{"compound": "Zr3Te", "space_group": "No. 123", "system": "(110) face, film 5.2 angstroms in thickness", "method": "hybrid DFT (HSE06)", "remark": "doubtful: it includes the strain energy of another functional's geometry", "surface energy per unit area [J m-2]": 1.30}
{"compound": "ScSiGeTaO8", "space_group": "I-4m2", "method": "SevenNet-0+D3(BJ) (machine-learned potential)", "volume per atom [Å3/atom]": 10.9}
{"compound": "Ba3Ru4Ga4", "space_group": "No. 217", "method": "DFT (PBEsol)", "Poisson's ratio ν_H in the Hill approximation": 0.330}
{"compound": "Au2Ag3", "space_group": "R-3m", "method": "EAM (force field)", "volume per atom [Å3/atom]": 16.8}
{"compound": "HgVO3", "space_group": "P-1", "system": "sheet, 2 layers", "method": "HSE06+D3(BJ)", "calculated E_g (direct) [eV]": 3.111, "harmonic mean of the directional hole effective masses [m_e]": 0.837}
{"compound": "Sn2GeS2Se4", "space_group": "No. 156", "method": "r²SCAN+D3(BJ)", "a-axis length [Å]": 3.696, "unit-cell parameter c [Å]": 18.28}
{"compound": "Ba2Au3Ge", "space_group": "No. 25", "system": "substitutional palladium on the gold site (next to 3 Au), Pd doping level: 4.17%", "method": "DFT (r2SCAN)", "a-axis length [Å]": 4.418, "b-axis lattice constant [Å]": 4.700, "unit-cell parameter c [Å]": 8.103, "mean dopant-site bond length (CN = 3) [Å]": 2.779, "volume change per atom [%]": -0.379}
{"compound": "BaZnGa", "space_group": "No. 62", "system": "(010) face, film 9.7 angstroms in thickness", "method": "vdW-DF2", "remark": "doubtful: it includes the strain energy of another functional's geometry", "surface energy per unit area [J m-2]": 0.31}
{"compound": "RuIrCu", "space_group": "No. 129", "method": "DFT (PBEsol)", "second-order elastic constant C33 [GPa]": 332.6, "second-order elastic constant C44 [GPa]": 171.5, "Poisson's ratio ν_H in the Hill approximation": 0.269, "longitudinal sound velocity v_l (polycrystalline) [km/s]": 5.561, "S-wave velocity of the polycrystalline material [km/s]": 3.128, "θ_D from elastic constants [K]": 440.7}
{"compound": "Co3CuAl2", "space_group": "No. 156", "method": "DFT (PBEsol)", "a-axis length [Å]": 2.606, "unit-cell parameter c [Å]": 11.88, "crystal density [g/cm3]": 6.998, "mean nearest-neighbor separation [Å]": 2.451, "shortest interatomic contact [Å]": 2.407}
{"compound": "Y5Pd2Ag", "space_group": "No. 69", "system": "neutral silver vacancy, calculated in a cell of 32 atoms", "method": "MS1", "DOS near E_F (about ±0.4 eV) [states/eV per atom]": 1.030}
{"compound": "stannite Cu2CdSnS4", "space_group": "No. 121", "system": "substitutional gadolinium on the cadmium site, site fraction 1/4", "method": "PBEsol+SOC", "remark": "doubtful", "total magnetic moment per cell [μ_B]": 6.648, "maximum atom-resolved spin moment [μ_B]": 6.652, "max. abs. orbital moment on a single atom [μ_B]": 0.155}
{"compound": "Fe5CoNi4", "space_group": "P4/mmm", "system": "(110) surface, 7.0 Å film", "method": "hybrid DFT (HSE06)", "DOS near E_F (about ±0.2 eV) [states/eV per atom]": 0.272, "spin polarisation near the Fermi level [%]": -15.13, "maximum atom-resolved spin moment [μ_B]": 3.414}
{"compound": "BaLaNi2As2", "space_group": "P-3m1", "system": "(11-20) surface, 4.1 Å film", "method": "HSEsol", "DOS near E_F (about ±0.2 eV) [states/eV per atom]": 0.429}
{"compound": "Ag2HgSiS4", "space_group": "Pmn21", "method": "PET-OMat-S (machine-learned potential)", "volume per atom [Å3/atom]": 23.0}
{"compound": "Sc4CSn2", "space_group": "No. 139", "system": "substitutional silicon on the carbon site, site fraction 1/5", "method": "DFT (r2SCAN)", "a-axis length [Å]": 4.520, "unit-cell parameter c [Å]": 15.01, "mean dopant-site bond length (CN = 6) [Å]": 2.478, "volume change per atom [%]": 3.574}
{"compound": "2H-Ge", "system": "boron at a substitutional site, site fraction 1/48", "method": "DFT (r2SCAN)", "remark": "doubtful", "substitution energy [eV]": 0.75}
{"compound": "VPd5Au2", "space_group": "No. 139", "system": "neutral hydrogen interstitial, calculated in a cell of 32 atoms", "method": "r²SCAN+D3(BJ)", "remark": "doubtful: the cells may be in different spin or electronic states, so their differences needn't come from the stated change", "DOS near E_F (about ±0.4 eV) [states/eV per atom]": 0.712}
{"compound": "HfNi2Si2", "space_group": "P4/nmm", "system": "Ti substituting for Hf, 1 in 8", "method": "DFT (r2SCAN)", "substitution energy [eV]": 0.65}
{"compound": "wurtzite MgSe", "space_group": "P63mc", "method": "hybrid DFT (HSE06)", "calculated largest gap near E_F [eV]": 3.640, "calculated energy separation between the highest filled and lowest empty states [eV]": 3.640, "lab value": "MgSe (zinc blende, F-43m): band gap 4.05 eV (300 K)"}
{"compound": "CsZn4P3", "space_group": "No. 123", "system": "substitutional potassium on the cesium site, site fraction 1/4", "method": "r²SCAN+SOC", "substitution energy [eV]": 0.25}
{"compound": "WPt2Ni2", "space_group": "No. 12", "system": "(110) face, film 9.5 angstroms in thickness", "method": "optB88-vdW", "DOS near E_F (about ±0.2 eV) [states/eV per atom]": 0.856}
{"compound": "Rh2Co", "space_group": "No. 164", "system": "(10-10) face, film 6.8 angstroms in thickness", "method": "DFT (r2SCAN)", "DOS near E_F (about ±0.2 eV) [states/eV per atom]": 1.141, "spin polarisation near the Fermi level [%]": -14.24, "maximum atom-resolved spin moment [μ_B]": 2.224}
{"compound": "Na16SbSe15", "space_group": "No. 156", "method": "DFT (r2SCAN)", "a-axis length [Å]": 9.355, "unit-cell parameter c [Å]": 10.85}